Computed values

transition-state theory on optB88-vdW//r²SCAN+rVV10 gives the reaction HfCl4 → HfCl3* + Cl* at a full inhibitor layer of 1,3-diisopropylimidazol-2-ylidene (bound by IiPr → C9H15N2* + ½ H2; 1.9 per nm²) on clean Ru(0001) (1.57 nm² surface unit cell, gas-phase pressure of 10 Pa) (remark: not checked against measurements; an unconfirmed saddle; the inhibitors move aside, over an unknown barrier; with estimated vibrations) a log10 of the net rate per site in s⁻¹ at 150 °C, ignoring competing reactions of -13.1, a log10 of the net rate per site in s⁻¹ at 250 °C, ignoring competing reactions of -10.7 and a log10 of the net rate per site in s⁻¹ at 350 °C, ignoring competing reactions of -9.5.

transition-state theory on optB88-vdW//r²SCAN+rVV10 gives the reaction C6H17N2Si* → CH2* + C5H15N2Si* at a full inhibitor layer of bis(dimethylamino)dimethylsilane (bound by SiMe2(NMe2)2 → SiC6H17N2* + ½ H2; 1.2 per nm²) on clean Pt(111) (slab cell with a surface area of 1.67 nm²) (remark: r2SCAN+rVV10 missed its lab check on layers' densities and losses; faster ways of decomposing weren't searched; the product can fall back, so it assumes a further step that takes 1 s; the products may lie far above their lowest places; with estimated vibrations) a log10 of the net rate per site in s⁻¹ at 150 °C, ignoring competing reactions of -1.6, a log10 of the net rate per site in s⁻¹ at 250 °C, ignoring competing reactions of -0.4, a log10 of the net rate per site in s⁻¹ at 350 °C, ignoring competing reactions of -0.3 and a log10 of the net rate per site in s⁻¹ at 450 °C, ignoring competing reactions of -0.3.

transition-state theory on optB88-vdW//r²SCAN+rVV10 predicts that the reaction MoOCl3* + H2 → MoHOCl2* + HCl on hydroxylated monoclinic ZrO₂(-111) slab with 4.5 bridging OH groups per square nanometre, bearing the O-H* + MoOCl₄ → O-MoOCl₃* + HCl product (1.33 nm² surface unit cell, gas-phase pressure of 10 Pa) (remark: not checked against measurements) has a log10 of the net rate per site in s⁻¹ at 150 °C, ignoring competing reactions of -12.1, a log10 of the net rate per site in s⁻¹ at 250 °C, ignoring competing reactions of -9.3, a log10 of the net rate per site in s⁻¹ at 350 °C, ignoring competing reactions of -7.4 and a log10 of the net rate per site in s⁻¹ at 450 °C, ignoring competing reactions of -6.0.

transition-state theory on HSE06-D3(BJ)//r²SCAN+rVV10 gives the reaction Ge-H* + Si2H6 → Ge-SiH3* + SiH4 on Ge(100)-(2×1):H with one H per dimer atom (1.28 nm² surface unit cell, gas-phase pressure of 10 Pa) (remark: r2SCAN+rVV10 missed its lab check on sticking probabilities; other bonds change too; with estimated vibrations) a log10 of the net rate per site in s⁻¹ at 150 °C, ignoring competing reactions of -17.0, a log10 of the net rate per site in s⁻¹ at 250 °C, ignoring competing reactions of -13.4, a log10 of the net rate per site in s⁻¹ at 350 °C, ignoring competing reactions of -10.9 and a log10 of the net rate per site in s⁻¹ at 450 °C, ignoring competing reactions of -9.1.

transition-state theory on r²SCAN+rVV10 predicts that the reaction O-H* + HfCl4 → O-HfCl3* + HCl at a full inhibitor layer of CF3C2H4SH (bound by CF3C2H4SH + OH* → C3H4SF3* + H2O; 3.3 per nm²) on a-HfO₂ with an OH site density of 6.7 sites/nm² (1.19 nm² surface unit cell, gas-phase pressure of 10 Pa) (remark: not checked against measurements; an unconfirmed saddle; one patch of a glass that a learned potential made; the separated products may be too high; with estimated vibrations) has a log10 of the net rate per site in s⁻¹ at 150 °C, ignoring competing reactions of 4.2, a log10 of the net rate per site in s⁻¹ at 250 °C, ignoring competing reactions of 4.1 and a log10 of the net rate per site in s⁻¹ at 350 °C, ignoring competing reactions of 4.0.

transition-state theory on HSE06-D3(BJ)//r²SCAN+rVV10 predicts that the reaction Ru(dmbd)(CO)3 → Ru(dmbd)(CO)2* + CO (Ru(dmbd)(CO)3 = tricarbonyl(2,3-dimethylbutadiene)ruthenium) on hydroxylated rutile SnO₂(110), with 4.7 terminal OH and 4.7 bridging OH per nm² (1.29 nm² surface unit cell, gas-phase pressure of 10 Pa) (remark: r2SCAN+rVV10 missed its lab check on sticking probabilities; sensitive to the slab's thickness) has a log10 of the net rate per site in s⁻¹ at 150 °C, ignoring competing reactions of -12.2, a log10 of the net rate per site in s⁻¹ at 250 °C, ignoring competing reactions of -10.0, a log10 of the net rate per site in s⁻¹ at 350 °C, ignoring competing reactions of -8.5 and a log10 of the net rate per site in s⁻¹ at 450 °C, ignoring competing reactions of -7.4.

transition-state theory on rev-vdW-DF2//r²SCAN+rVV10 predicts that the reaction [C6H6N]* + GaCl3 → Cl* + [C6H6N]GaCl2 at a full inhibitor layer of aniline (bound by aniline → C6H6N* + ½ H2; 4.5 per nm²) on TiN(100) (clean surface) (1.78 nm² surface unit cell, gas-phase pressure of 10 Pa) (remark: not checked against measurements; an unconfirmed saddle; its electronic state is in doubt; with estimated vibrations) has a log10 of the net rate per site in s⁻¹ at 150 °C, ignoring competing reactions of -11.2, a log10 of the net rate per site in s⁻¹ at 250 °C, ignoring competing reactions of -9.1 and a log10 of the net rate per site in s⁻¹ at 350 °C, ignoring competing reactions of -7.7.

transition-state theory on HSE06-D3(BJ)//r²SCAN+rVV10 predicts that the reaction [C6H5O]* + HfCl4 → Cl* + [C6H5O]HfCl3 at a full inhibitor layer of phenol (bound by phenol → C6H5O* + H*; 1.7 per nm²), less one molecule per cell, on amorphous Si3N4 with 4.3 NH2 and 4.3 NH per nm² (1.16 nm² cell, gas at 10 Pa) (remark: not checked against measurements; an unconfirmed saddle; its edge-sharing tetrahedra may be unusually reactive; one patch of a glass that a learned potential made; the slab has a lower form; with estimated vibrations) has a log10 of the net rate per site in s⁻¹ at 150 °C, ignoring competing reactions of -15.4, a log10 of the net rate per site in s⁻¹ at 250 °C, ignoring competing reactions of -10.0 and a log10 of the net rate per site in s⁻¹ at 350 °C, ignoring competing reactions of -6.3.

transition-state theory on optB88-vdW//r²SCAN+rVV10 gives the reaction [C4H9S]* + Mo(C6H6)2 → [C4H9S]Mo(C6H6)* + C6H6 at a full inhibitor layer of butanethiol (bound by BuSH → C4H9S* + ½ H2; 6.1 per nm²), less one molecule per cell, on clean W(110) (1.48 nm² surface unit cell, gas-phase pressure of 10 Pa) (remark: not checked against measurements; a spectator ligand has slipped on or left its metal; a structure isn't fully relaxed; from a constrained structure, not a true saddle; the reference layer relaxed to a lower form; the separated products may be too high; the top is only an upper limit; the top may be a constrained point on the way into the layer; with estimated vibrations) a log10 of the net rate per site in s⁻¹ at 150 °C, ignoring competing reactions of -38.4, a log10 of the net rate per site in s⁻¹ at 250 °C, ignoring competing reactions of -31.2 and a log10 of the net rate per site in s⁻¹ at 350 °C, ignoring competing reactions of -26.2.

transition-state theory on r²SCAN+rVV10 predicts that the reaction C5H13O2Si* + H* → C3H8 + C2H6O2Si* at a full inhibitor layer of trimethoxy(propyl)silane (bound by Si(nPr)(OMe)3 + H* → SiC5H13O2* + CH4O; 2.0 per nm²) on amorphous WO₃ slab with a surface OH density of 4.1 per nm², modeling the native oxide on tungsten (slab cell with a surface area of 1.46 nm²) (remark: this method missed its lab check on layers' densities and losses; a higher saddle may lie on the way; a lower path may exist; a structure isn't fully relaxed; one patch of a glass that a learned potential made; with estimated vibrations) has a log10 of the net rate per site in s⁻¹ at 150 °C, ignoring competing reactions of -11.5, a log10 of the net rate per site in s⁻¹ at 250 °C, ignoring competing reactions of -7.0, a log10 of the net rate per site in s⁻¹ at 350 °C, ignoring competing reactions of -3.9 and a log10 of the net rate per site in s⁻¹ at 450 °C, ignoring competing reactions of -1.7.

transition-state theory on optB88-vdW//r²SCAN+rVV10 predicts that the reaction C9H13O3Si* + H2 → SiPh(OMe)3 + H* at a full inhibitor layer of trimethoxy(phenyl)silane (bound by SiPh(OMe)3 → SiC9H13O3* + ½ H2; 1.3 per nm²) on bare Mo(110) (1.54 nm² cell, gas at 10 Pa) (remark: r2SCAN+rVV10 missed its lab check on layers' densities and losses; a barrierless path may exist; the loss may only thin the layer) has a log10 of the net rate per site in s⁻¹ at 150 °C, ignoring competing reactions of -27.2, a log10 of the net rate per site in s⁻¹ at 250 °C, ignoring competing reactions of -17.6, a log10 of the net rate per site in s⁻¹ at 350 °C, ignoring competing reactions of -11.5 and a log10 of the net rate per site in s⁻¹ at 450 °C, ignoring competing reactions of -8.1.

transition-state theory on HSE06-D3(BJ)//r²SCAN+rVV10 gives the reaction Si-H* + MoO2Cl2 → Si-MoO2Cl* + HCl (with one of its O inserted into a bond of the surface) on Si(100)-(2×1):H with one H per dimer atom (1.18 nm² surface unit cell, gas-phase pressure of 10 Pa) (remark: r2SCAN+rVV10 missed its lab check on sticking probabilities; a lower, reacted state exists; a spin crossing wasn't calculated; a structure isn't fully relaxed; other bonds change too; the saddle may be that of another motion; with estimated vibrations) a log10 of the net rate per site in s⁻¹ at 150 °C, ignoring competing reactions of -5.7, a log10 of the net rate per site in s⁻¹ at 250 °C, ignoring competing reactions of -4.5, a log10 of the net rate per site in s⁻¹ at 350 °C, ignoring competing reactions of -3.7 and a log10 of the net rate per site in s⁻¹ at 450 °C, ignoring competing reactions of -3.1.

transition-state theory on HSE06-D3(BJ)//r²SCAN+rVV10 predicts that the reaction O-[C3H9Si]* + Hf(NMe2)4 → O-Hf(NMe2)3* + [C3H9Si]NMe2 (Hf(NMe2)4 = tetrakis(dimethylamido)hafnium) at a full inhibitor layer of (dimethylamino)trimethylsilane (bound by SiMe3(NMe2) + H* → SiC3H9* + C2H7N; 2.8 per nm²), less one molecule per cell, on OH-terminated wz-CoO(0001), 5.7 bridge-bonded OH per nm², a model for cobalt's native oxide (1.40 nm² surface unit cell, gas-phase pressure of 10 Pa) (remark: not checked against measurements; with estimated vibrations) has a log10 of the net rate per site in s⁻¹ at 150 °C, ignoring competing reactions of -11.5, a log10 of the net rate per site in s⁻¹ at 250 °C, ignoring competing reactions of -10.7 and a log10 of the net rate per site in s⁻¹ at 350 °C, ignoring competing reactions of -10.1.

transition-state theory on r²SCAN+rVV10 predicts that the reaction RuCpEt(CO)2 → Ru(C5H5)(CO)2* + Et* (RuCpEt(CO)2 = dicarbonyl(cyclopentadienyl)(ethyl)ruthenium) on native-oxide model for ruthenium consisting of a disordered RuO₂ layer on Ru(0001) with 3.8 OH per square nanometre (1.57 nm² surface unit cell, gas-phase pressure of 10 Pa) (remark: this method missed its lab check on sticking probabilities; one patch of a glass that a learned potential made; the product can fall back, so it assumes a further step that takes 1 s; with estimated vibrations) has a log10 of the net rate per site in s⁻¹ at 150 °C, ignoring competing reactions of -9.0, a log10 of the net rate per site in s⁻¹ at 250 °C, ignoring competing reactions of -10.1, a log10 of the net rate per site in s⁻¹ at 350 °C, ignoring competing reactions of -10.8 and a log10 of the net rate per site in s⁻¹ at 450 °C, ignoring competing reactions of -11.3.

transition-state theory on r²SCAN+rVV10 predicts that the reaction C6H15Si* + H2 → C6H16Si + H* at a full inhibitor layer of butyl(dimethylamino)dimethylsilane (bound by SiMe2(nBu)(NMe2) + H* → SiC6H15* + C2H7N; 2.7 per nm²) on a-Al₂O₃ with an OH site density of 7.2 sites/nm² (1.11 nm² surface unit cell, gas-phase pressure of 10 Pa) (remark: this method missed its lab check on layers' densities and losses; one patch of a glass that a learned potential made; the slab has a lower form; with estimated vibrations) has a log10 of the net rate per site in s⁻¹ at 150 °C, ignoring competing reactions of -24.3, a log10 of the net rate per site in s⁻¹ at 250 °C, ignoring competing reactions of -19.2, a log10 of the net rate per site in s⁻¹ at 350 °C, ignoring competing reactions of -15.8 and a log10 of the net rate per site in s⁻¹ at 450 °C, ignoring competing reactions of -13.2.

transition-state theory on rev-vdW-DF2//r²SCAN+rVV10 gives the reaction Ru(EtCp)(dmpd) → Ru(dmpd)* + EtCp* (Ru(EtCp)(dmpd) = (2,4-dimethylpentadienyl)(ethylcyclopentadienyl)ruthenium) at a full inhibitor layer of 3-hexyne (bound by hexyne → C6H9* + ½ H2; 2.7 per nm²) on clean Cu(111) (1.48 nm² surface unit cell, gas-phase pressure of 10 Pa) (remark: not checked against measurements; a surface atom is drawn up, over an unknown barrier; from a constrained structure, not a true saddle; the final products' energy is unknown; with estimated vibrations) a log10 of the net rate per site in s⁻¹ at 150 °C, ignoring competing reactions of -35.3, a log10 of the net rate per site in s⁻¹ at 250 °C, ignoring competing reactions of -28.8 and a log10 of the net rate per site in s⁻¹ at 350 °C, ignoring competing reactions of -24.4.

transition-state theory on r²SCAN+rVV10 gives the reaction O-[C10H23Si]* + MoO2Cl2 → O-MoOCl2(O[C10H23Si])* at a full inhibitor layer of (dimethylamino)dimethyl(octyl)silane (bound by SiMe2(nOct)(NMe2) + H* → SiC10H23* + C2H7N; 2.8 per nm²), less one molecule per cell, on a-SiO₂ with an OH site density of 4.1 sites/nm² (1.45 nm² surface unit cell, gas-phase pressure of 10 Pa) (remark: not checked against measurements; one patch of a glass that a learned potential made; the product can fall back, so it assumes a further step that takes 1 s; the reference layer relaxed to a lower form; the slab has a lower form; with estimated vibrations) a log10 of the net rate per site in s⁻¹ at 250 °C, ignoring competing reactions of -11.9, a log10 of the net rate per site in s⁻¹ at 400 °C, ignoring competing reactions of -11.4 and a log10 of the net rate per site in s⁻¹ at 550 °C, ignoring competing reactions of -11.9.

transition-state theory on optB88-vdW//r²SCAN+rVV10 gives the reaction [C5H5N]* + Ru(tmm)(CO)3 → [C5H5N]Ru(tmm)(CO)2* + CO (Ru(tmm)(CO)3 = tricarbonyl(trimethylenemethane)ruthenium) at a full inhibitor layer of pyridine (bound by pyridine → C5H4N* + H*; 2.0 per nm²) on amorphous MoO3 with 4.1 OH per nm² (a model of molybdenum's native oxide) (1.46 nm² cell, gas at 10 Pa) (remark: not checked against measurements; a structure isn't fully relaxed; from a constrained structure, not a true saddle; one patch of a glass that a learned potential made; with estimated vibrations) a log10 of the net rate per site in s⁻¹ at 150 °C, ignoring competing reactions of -16.3, a log10 of the net rate per site in s⁻¹ at 250 °C, ignoring competing reactions of -13.3 and a log10 of the net rate per site in s⁻¹ at 350 °C, ignoring competing reactions of -11.2.

transition-state theory on optB88-vdW//r²SCAN+rVV10 predicts that the reaction HfCp2Cl2 → Hf(C5H5)2Cl* + Cl* (HfCp2Cl2 = dichlorobis(cyclopentadienyl)hafnium) on bare c-TaN(100) (distorted) (1.54 nm² surface unit cell, gas-phase pressure of 10 Pa) (remark: r2SCAN+rVV10 missed its lab check on sticking probabilities; a structure isn't fully relaxed; its electronic state is in doubt; the ideal slab's distortion is peculiar to this cell; the product can fall back, so it assumes a further step that takes 1 s) has a log10 of the net rate per site in s⁻¹ at 150 °C, ignoring competing reactions of 2.0, a log10 of the net rate per site in s⁻¹ at 250 °C, ignoring competing reactions of 1.6, a log10 of the net rate per site in s⁻¹ at 350 °C, ignoring competing reactions of 1.4 and a log10 of the net rate per site in s⁻¹ at 450 °C, ignoring competing reactions of 1.2.

transition-state theory on ωB97M-V//r²SCAN+rVV10 gives the reaction Cl* + Si3H8 → SiH3* + SiH2(SiH3)Cl on Si₀.₅Ge₀.₅(100)(2×1) at 1 ML Cl coverage (one Cl on each dimer atom) (1.22 nm² surface unit cell, gas-phase pressure of 10 Pa) (remark: r2SCAN+rVV10 missed its lab check on sticking probabilities; a lower path may exist; one random arrangement of the alloy; with estimated vibrations) a log10 of the net rate per site in s⁻¹ at 150 °C, ignoring competing reactions of -21.2, a log10 of the net rate per site in s⁻¹ at 250 °C, ignoring competing reactions of -17.4, a log10 of the net rate per site in s⁻¹ at 350 °C, ignoring competing reactions of -14.8 and a log10 of the net rate per site in s⁻¹ at 450 °C, ignoring competing reactions of -12.9.

transition-state theory on rev-vdW-DF2//r²SCAN+rVV10 gives the reaction Hf(NMe2)4 → Hf(NMe2)3* + NMe2* (Hf(NMe2)4 = tetrakis(dimethylamido)hafnium) at a full inhibitor layer of butanethiol (bound by BuSH → C4H9S* + ½ H2; 6.5 per nm²) on NiAl(110) (clean surface) (0.92 nm² surface unit cell, gas-phase pressure of 10 Pa) (remark: not checked against measurements; a product has no bond to the surface, and might desorb; a surface atom is drawn up, over an unknown barrier; an inhibitor lifts off the surface, over an unknown barrier; an unconfirmed saddle; crowded by its periodic images; includes a rearrangement of the surface; the product can fall back, so it assumes a further step that takes 1 s; with estimated vibrations) a log10 of the net rate per site in s⁻¹ at 150 °C, ignoring competing reactions of -34.8, a log10 of the net rate per site in s⁻¹ at 250 °C, ignoring competing reactions of -31.9 and a log10 of the net rate per site in s⁻¹ at 350 °C, ignoring competing reactions of -29.9.

transition-state theory on rev-vdW-DF2//r²SCAN+rVV10 predicts that the reaction MoCl5 → MoCl4* + Cl* at a full inhibitor layer of butanal (bound by butanal → C4H7O* + ½ H2; 6.1 per nm²) on clean Co(0001) (1.47 nm² surface unit cell, gas-phase pressure of 10 Pa) (remark: not checked against measurements; a product has no bond to the surface, and might desorb; an unconfirmed saddle; the adsorbed precursor is ionized, so this holds only at about one per cell; the inhibitors move aside, over an unknown barrier; the product can fall back, so it assumes a further step that takes 1 s; with estimated vibrations) has a log10 of the net rate per site in s⁻¹ at 250 °C, ignoring competing reactions of -16.4, a log10 of the net rate per site in s⁻¹ at 400 °C, ignoring competing reactions of -13.0 and a log10 of the net rate per site in s⁻¹ at 550 °C, ignoring competing reactions of -10.9.

transition-state theory on rev-vdW-DF2//r²SCAN+rVV10 predicts that the reaction O-H* + Ru(PhEt)(Et-chd) → O-Ru(Et-chd)(PhEt·H)* (Ru(PhEt)(Et-chd) = (1-ethyl-1,4-cyclohexadiene)(ethylbenzene)ruthenium) on amorphous Si₂N₂O slab bearing NH₂ (1.7 nm⁻²), OH (3.4 nm⁻²) and NH (3.4 nm⁻²) (1.18 nm² surface unit cell, gas-phase pressure of 10 Pa) (remark: this method missed its lab check on sticking probabilities; a higher saddle may lie on the way; a lower path may exist; an unconfirmed saddle; crowded by its periodic images; from a constrained structure, not a true saddle; its edge-sharing tetrahedra may be unusually reactive; one patch of a glass that a learned potential made; the product can fall back, so it assumes a further step that takes 1 s; the slab has a lower form; with estimated vibrations) has a log10 of the net rate per site in s⁻¹ at 150 °C, ignoring competing reactions of -20.4, a log10 of the net rate per site in s⁻¹ at 250 °C, ignoring competing reactions of -19.6, a log10 of the net rate per site in s⁻¹ at 350 °C, ignoring competing reactions of -19.0 and a log10 of the net rate per site in s⁻¹ at 450 °C, ignoring competing reactions of -18.6.

transition-state theory on r²SCAN+rVV10 gives the reaction Ru(EtCp)* + H2 → RuH(EtCp)* + H* (with that H on an atom that held the fragment) on a-Ta₂O₅/O-Ru(EtCp)* with 4.7 OH nm⁻², formed via O-H* + Ru(EtCp)(NC4H4) → O-Ru(EtCp)* + pyrrole (1.27 nm² surface unit cell, gas-phase pressure of 10 Pa) (remark: not checked against measurements; one patch of a glass that a learned potential made; the product can fall back, so it assumes a further step that takes 1 s; the slab has a lower form; with estimated vibrations) a log10 of the net rate per site in s⁻¹ at 150 °C, ignoring competing reactions of -17.8, a log10 of the net rate per site in s⁻¹ at 250 °C, ignoring competing reactions of -16.6, a log10 of the net rate per site in s⁻¹ at 350 °C, ignoring competing reactions of -15.8 and a log10 of the net rate per site in s⁻¹ at 450 °C, ignoring competing reactions of -15.3.